| Compound | Space group | Case | Method | Remark | Nb's donor level below the conduction-band bottom [eV] | Defect's deepest level, from the nearer band edge [eV] |
|---|---|---|---|---|---|---|
| N3 Ta1 Zr1 | #62 | Nb at the Zr position | a hydrogen-like model (on r2SCAN's band mass) | a hydrogen-like estimate | 0.03 | 0.03 |